Calculated properties

At the PBE0-D3(BJ) level, the gas-phase reaction BMeCl2 → BMeCl + Cl shows a B-Cl bond distance to the departing ligand in the reactant complex of 1.751 Å, a total Mayer-Wiberg bond order to the leaving ligand of 1.21, a relaxed force constant of the bond that breaks of 335 N/m, a q_Bader(LG), reactant (LG = leaving group) of -0.71 e and an electronic dissociation energy to unrelaxed fragments of 512 kJ/mol.
At the PBE0-D3(BJ) level, the gas-phase reaction BCl(OiPr)2 → B(OiPr)2 + Cl shows a B-Cl bond distance to the departing ligand in the reactant complex of 1.780 Å, a total Mayer-Wiberg bond order to the leaving ligand of 1.07, a relaxed force constant of the bond that breaks of 309 N/m, a q_Bader(LG), reactant (LG = leaving group) of -0.73 e and an electronic dissociation energy to unrelaxed fragments of 517 kJ/mol.